crystal  symmetry  case  theory  remark  result
MgZnHg₄Se₆  Cm  -  DFT-HSE06  -  computed band-gap energy 0.76 eV
La2OS2  Ibam  neutral S vacancy, 30-atom cell, from the pure elements  DFT-HSE06  doubtful: it includes the strain energy of another functional's geometry  defect formation enthalpy ΔHf 4.15 eV
RbLi₂F₃  Immm  -  DFT-HSE06  -  computed min. direct gap 9.476 eV
tetragonal LaVO₄  -  substitutional Se impurity at the vanadium site (Se_V), 1 in 8  DFT-HSE06  doubtful: it includes the strain energy of another functional's geometry  substitution energy 8.84 eV
V₃CrRh₂₀  Fmm2  -  DFT-PBEsol  -  volume per atom 13.3 A^3/atom
K₂LiGaAs₂  Cmce  substitutional Zn impurity at the Ga site (Zn_Ga), 1 in 4  DFT-PBEsol  -  substitution energy 0.75 eV
Ge₇Si₄C  Cm  neutral Ge on the Si site (Ge_Si) (site 4 of 4), 36-atom cell, from the pure elements  DFT (LDA)  doubtful: it includes the strain energy of another functional's geometry  defect formation enthalpy ΔHf -0.07 eV
(110)-oriented MgTi₄Rh₅ surface  P4/mmm  8.8 Å film  DFT-HSE06  -  density of states N(E) averaged over approximately EF ± 0.2 eV 0.331 states/eV per atom